Simulation summary

formula; symmetry; system; method; remark; formation energy [eV]
Pt9Sn2Sb; P4/mmm; neutral Sn(i) center, vs. pure elements, 24 atoms/cell; hybrid DFT (HSE06); doubtful: it includes the strain energy of another functional's geometry; 7.83
CaPtAs; P-6m2; neutral V(As) center, vs. pure elements, 24 atoms/cell; AM05; doubtful: it includes the strain energy of another functional's geometry; 3.09
Y3PdCu2; P4/mmm; neutral V(Y) center (next to 4 Cu and 4 Pd), vs. pure elements, 24 atoms/cell; DFT (PBEsol); doubtful; 2.28
Nb2Mn3Ge; R-3m; neutral Ge(Nb) center, vs. pure elements, 24 atoms/cell; DFT (PBEsol); -; 1.08
PtPd4Se8; R-3m; neutral V(Pt) center, vs. pure elements, 52 atoms/cell; r2SCAN+SOC; doubtful: it includes the strain energy of another functional's geometry; -0.03
Y8As3PS4; R-3m; neutral As-on-S antisite (site 1 of 2), 32-atom cell, from the pure elements; hybrid DFT (HSE06); doubtful: it includes the strain energy of another functional's geometry; 0.70
Ti5TaRu6; Immm; neutral Ta(Ru) center (next to 2 Ta and 6 Ti), vs. pure elements, 24 atoms/cell; hybrid DFT (HSE06); doubtful: it includes the strain energy of another functional's geometry; 1.94
CdZn3S2Te2; Pm; neutral V(S) center (next to 2 Cd and 2 Zn), vs. pure elements, 32 atoms/cell; DFT (r2SCAN); -; 3.06